With rev-vdW-DF2//r2SCAN+rVV10, we obtain for an inhibitor layer of acetylacetone (enol) (bound by Hacac → C5H7O2* + ½ H2) on bare Ru(0001) (1.57 nm² cell) (remark: r2SCAN+rVV10 missed its lab check on layers' densities and losses) a differential reaction energy per molecule between coverages of 0 and 0.6 nm⁻² of -1.91 eV, a differential reaction energy per molecule between coverages of 0.6 and 1.3 nm⁻² of -1.87 eV, a differential reaction energy per molecule between coverages of 1.3 and 1.9 nm⁻² of -1.69 eV, a differential reaction energy per molecule between coverages of 1.9 and 2.5 nm⁻² of -0.70 eV and a differential reaction energy per molecule between coverages of 2.5 and 3.2 nm⁻² of -0.04 eV.

Calculations on an ordered monolayer of the aminosilane C15H35NSi (O-H* + R-SiMe2(NMe2) → O-SiMe2R* + HNMe2, R = undecyl) on α-quartz SiO2(0001) with 9.7 geminal silanols per nm² with r2SCAN+rVV10 on rev-vdW-DF2 geometries (remark: not checked against measurements; a small difference, which magnifies errors) yield a ΔE per added molecule (1.95 → 2.44 molecules/nm², ΔE < 0 favorable) of -0.8 eV and a ΔE per added molecule (2.44 → 3.25 molecules/nm², ΔE < 0 favorable) of -0.1 eV.

With RPBE//r2SCAN+rVV10, we obtain for an inhibitor layer of 1-octanethiol (bound by OctSH → C8H17S* + ½ H2) on bare (110) face of tungsten (A = 1.48 nm² per cell) (remark: r2SCAN+rVV10 missed its lab check on layers' densities and losses) a differential reaction energy per molecule between coverages of 0 and 0.7 nm⁻² of -1.21 eV, a differential reaction energy per molecule between coverages of 0.7 and 1.3 nm⁻² of -1.21 eV, a differential reaction energy per molecule between coverages of 1.3 and 2 nm⁻² of -0.99 eV, a differential reaction energy per molecule between coverages of 2 and 2.7 nm⁻² of -1.05 eV, a differential reaction energy per molecule between coverages of 2.7 and 3.4 nm⁻² of -1.47 eV and a differential reaction energy per molecule between coverages of 3.4 and 4 nm⁻² of -0.83 eV.

With optB88-vdW//r2SCAN+rVV10, we obtain for an inhibitor layer of butanethiol (bound by BuSH → C4H9S* + H*) on unpassivated a-HfO2 slab without adsorbates (A = 1.19 nm² per cell) (remark: r2SCAN+rVV10 missed its lab check on layers' densities and losses; one more molecule would fit; one patch of a glass that a learned potential made) a differential reaction energy per molecule between coverages of 0 and 0.8 nm⁻² of -2.11 eV and a differential reaction energy per molecule between coverages of 0.8 and 1.7 nm⁻² of -1.71 eV.

Calculations on an ordered monolayer of the thiol C6H6S (R-SH → RS* + ½ H2, R = phenyl) on bare (100) surface of TiN with r2SCAN+rVV10 on rev-vdW-DF2 geometries (remark: not checked against measurements; a small difference, which magnifies errors) yield a ΔE per added molecule (3.20 → 3.74 molecules/nm², ΔE < 0 favorable) of -0.9 eV and a ΔE per added molecule (3.74 → 4.48 molecules/nm², ΔE < 0 favorable) of -0.5 eV.

Calculations on an ordered monolayer of the thiol C4H10S (R-SH → RS* + ½ H2, R = butyl) on Cu(111) (clean surface) with BEEF-vdW on rev-vdW-DF2 geometries (remark: not checked against measurements; without the metal adatoms that real thiolates bind; a small difference, which magnifies errors) yield a ΔE per added molecule (3.64 → 4.55 molecules/nm², ΔE < 0 favorable) of -1.0 eV and a ΔE per added molecule (4.55 → 5.21 molecules/nm², ΔE < 0 favorable) of -0.4 eV.

Calculations on an ordered monolayer of the phosphonic acid C11H26NO3P (R-PO(OH)2 → RPO3H* + H*, R = 11-aminoundecyl, H* on a surface anion) on bare (111) surface of Cu2O with optB88-vdW on rev-vdW-DF2 geometries (remark: not checked against measurements; a non-stoichiometric surface may be more stable; a small difference, which magnifies errors; at one density or more, not every molecule is bonded to the surface; at one density or more, protons moved, so the layer isn't quite the equation's product; at one density or more, includes a rearrangement of the surface) yield a ΔE per added molecule (3.23 → 4.84 molecules/nm², ΔE < 0 favorable) of -3.1 eV.

With ωB97M-V//r2SCAN+rVV10, we obtain for an inhibitor layer of 2,2,6,6-tetramethyl-3,5-heptanedione (enol) (bound by Hthd + OH* → C11H19O2* + H2O) on amorphous Al2O3 surface with an OH density of 7.2 nm⁻² (A = 1.11 nm² per cell) (remark: r2SCAN+rVV10 missed its lab check on layers' densities and losses; one patch of a glass that a learned potential made; the slab has a lower form) a differential reaction energy per molecule between coverages of 0 and 0.9 nm⁻² of -1.05 eV, a differential reaction energy per molecule between coverages of 0.9 and 1.8 nm⁻² of -0.98 eV and a differential reaction energy per molecule between coverages of 1.8 and 2.7 nm⁻² of 2.86 eV.

With rev-vdW-DF2, we obtain for an ordered monolayer of the silanetriol C4H12O3Si (O-H* + R-Si(OH)3 → O-Si(OH)2R* + H2O, R = butyl) on β-Si3N4(0001) surface with 6.0 OH/nm² and 6.0 NH/nm² (remark: not checked against measurements; the silanes aren't cross-linked; a small difference, which magnifies errors) a ΔE per added molecule (2.00 → 4.00 molecules/nm², ΔE < 0 favorable) of -0.6 eV.

Calculations on an inhibitor layer of butanethiol (bound by BuSH + NH2* → C4H9S* + NH3) on Si(100)(2×1) saturated with one NH2/H pair per dimer (all NH2 on one side of the row) (A = 1.18 nm² per cell) with ωB97M-V//r2SCAN+rVV10 (remark: r2SCAN+rVV10 missed its lab check on layers' densities and losses; this layer may not form) yield a differential reaction energy per molecule between coverages of 0 and 0.8 nm⁻² of -0.68 eV, a differential reaction energy per molecule between coverages of 0.8 and 1.7 nm⁻² of -0.74 eV, a differential reaction energy per molecule between coverages of 1.7 and 2.5 nm⁻² of -0.55 eV and a differential reaction energy per molecule between coverages of 2.5 and 3.4 nm⁻² of -0.60 eV.

Calculations on an inhibitor layer of butanal (bound by butanal + H* → C4H9O*) on hydroxylated m-ZrO2(-111) with 4.5 bridging OH/nm² (A = 1.33 nm² per cell) with ωB97M-V//r2SCAN+rVV10 (remark: r2SCAN+rVV10 missed its lab check on layers' densities and losses) yield a differential reaction energy per molecule between coverages of 0 and 0.8 nm⁻² of -1.50 eV, a differential reaction energy per molecule between coverages of 0.8 and 1.5 nm⁻² of -1.55 eV, a differential reaction energy per molecule between coverages of 1.5 and 2.3 nm⁻² of -1.54 eV, a differential reaction energy per molecule between coverages of 2.3 and 3 nm⁻² of -1.44 eV and a differential reaction energy per molecule between coverages of 3 and 3.8 nm⁻² of -0.69 eV.

Calculations on an ordered monolayer of the thiol C8H18S (R-SH → RS* + ½ H2, R = octyl) on Co(0001) (clean surface) with BEEF-vdW on rev-vdW-DF2 geometries (remark: not checked against measurements; a small difference, which magnifies errors) yield a ΔE per added molecule (3.81 → 4.76 molecules/nm², ΔE < 0 favorable) of -1.4 eV and a ΔE per added molecule (4.76 → 5.44 molecules/nm², ΔE < 0 favorable) of -1.8 eV.

Calculations on an ordered monolayer of the thiol C18H38S (R-SH → RS* + ½ H2, R = octadecyl) on Mo(110) (clean surface) with BEEF-vdW on rev-vdW-DF2 geometries (remark: not checked against measurements; a small difference, which magnifies errors) yield a ΔE per added molecule (3.58 → 4.09 molecules/nm², ΔE < 0 favorable) of -3.1 eV and a ΔE per added molecule (4.09 → 4.77 molecules/nm², ΔE < 0 favorable) of -2.8 eV.

Calculations on an inhibitor layer of aniline (bound by aniline + OH* → C6H6N* + H2O) on a-MoO3 surface (4.1 OH nm⁻²) representing the native oxide of molybdenum (A = 1.46 nm² per cell) with r2SCAN+rVV10 (remark: this method missed its lab check on layers' densities and losses; one patch of a glass that a learned potential made; this layer may not form) yield a differential reaction energy per molecule between coverages of 0 and 0.7 nm⁻² of -0.11 eV, a differential reaction energy per molecule between coverages of 0.7 and 1.4 nm⁻² of 0.24 eV, a differential reaction energy per molecule between coverages of 1.4 and 2 nm⁻² of 0.06 eV, a differential reaction energy per molecule between coverages of 2 and 2.7 nm⁻² of 0.07 eV and a differential reaction energy per molecule between coverages of 2.7 and 3.4 nm⁻² of 0.69 eV.

Calculations on an ordered monolayer of the phosphonic acid C12H11O3P (R-PO(OH)2 → RPO3H* + H*, R = biphenyl-4-yl, H* on a surface anion) on bare anatase TiO2(101) with rev-vdW-DF2 (remark: not checked against measurements; a small difference, which magnifies errors; at one density or more, not every molecule is bonded to the surface; at one density or more, protons moved, so the layer isn't quite the equation's product) yield a ΔE per added molecule (3.45 → 5.17 molecules/nm², ΔE < 0 favorable) of -0.2 eV.

Calculations on an ordered monolayer of the thiol C12H26S (R-SH → RS* + ½ H2, R = dodecyl) on Ir(111) (clean surface) with BEEF-vdW on rev-vdW-DF2 geometries (remark: not checked against measurements; a thicker slab probably binds a little more strongly; a small difference, which magnifies errors) yield a ΔE per added molecule (3.93 → 4.49 molecules/nm², ΔE < 0 favorable) of -2.1 eV and a ΔE per added molecule (4.49 → 5.24 molecules/nm², ΔE < 0 favorable) of -2.2 eV.